First-principles data

crystal, symmetry, case, theory, remark, result, measured
demicheleite-(Cl) (bismuth sulfochloride), -, +1% biaxial strain in the (001) plane, r2SCAN+D3(BJ), -, "hole mass (harmonic mean over directions) 0.824 m_e; energy relative to the unstrained cell 0.548 meV/atom; mean in-plane stress, positive in tension 0.376 GPa", -
Pb2AsTaO6, "Pmm2, No. 25", on the lattice of Pb2SbTaO6, rev-vdW-DF2, doubtful, hole mass (harmonic mean over directions) 0.817 m_e, -
SrCaS2, P4/mmm, -, WC, -, hole mass (harmonic mean over directions) 0.496 m_e, -
Se (selenium), "P3121, No. 152", +1.5% uniaxial strain along [0001], r2SCAN+D3(BJ), doubtful: it relaxed to a cell whose proportions differ from the given one's by over 8%, "hole mass (harmonic mean over directions) 0.378 m_e; energy relative to the unstrained cell 1.168 meV/atom; uniaxial stress, positive in tension 0.931 GPa", "unstrained Se (trigonal, P3121): hole mass = 1.4 m_e (density-of-states)"
y-yttrium disilicate, -, -, PBEsol, -, hole mass (harmonic mean over directions) 4.051 m_e, -
MgPb4Se3Te2, Cm, -, PBE, -, hole mass (harmonic mean over directions) 0.204 m_e, -
MgCdZn2O4, Pm, +1.5% shear strain between [100] and [010], r2SCAN+D3(BJ), -, hole mass (harmonic mean over directions) 0.724 m_e, -
In2Ga3Sb3N8, "Pm, No. 6", -, r2SCAN, doubtful: the gap is so narrow that the bands may be inverted, hole mass (harmonic mean over directions) 1.569 m_e, -
CaZn3O4, "I-42m, No. 121", -, PBEsol, -, hole mass (harmonic mean over directions) 1.062 m_e, -
Pb4S2SeTe, R3m, -, PBEsol, doubtful, hole mass (harmonic mean over directions) 0.136 m_e, -
Li2InFeO4, "F222, No. 22", -, PBE, doubtful, hole mass (harmonic mean over directions) 1.449 m_e, -
KSbO2, "R-3m, No. 166", -, PBE, doubtful: the gap is so narrow that the bands may be inverted, hole mass (harmonic mean over directions) 2.088 m_e, -
LiNbO3-type magnesium metasilicate, -, -, PBE, -, hole mass (harmonic mean over directions) 1.832 m_e; shear modulus (Hill average) 137.6 GPa; Young's modulus (Hill average) 339.8 GPa; elastic constant C11 445.6 GPa; elastic constant C12 148.1 GPa, "MgSiO3 (perovskite, Pnma): shear modulus = 184.2 GPa (298 K, Voigt-Reuss-Hill average); MgSiO3 (phase not stated): Young's modulus = 90 GPa (ceramic)"
hexagonal InGaO3, P63/mmc, +2% biaxial strain in the (0001) plane, mBJ, -, hole mass (harmonic mean over directions) 1.862 m_e, -
BaMg2P2, P-3m1, +1.5% biaxial strain in the (0001) plane, optB88-vdW, -, "hole mass (harmonic mean over directions) 0.339 m_e; energy relative to the unstrained cell 2.714 meV/atom; mean in-plane stress, positive in tension 1.665 GPa", -
MgSnO2, "P4mm, No. 99", on the lattice of CdSnO2, vdW-DF2, -, hole mass (harmonic mean over directions) 1.694 m_e, -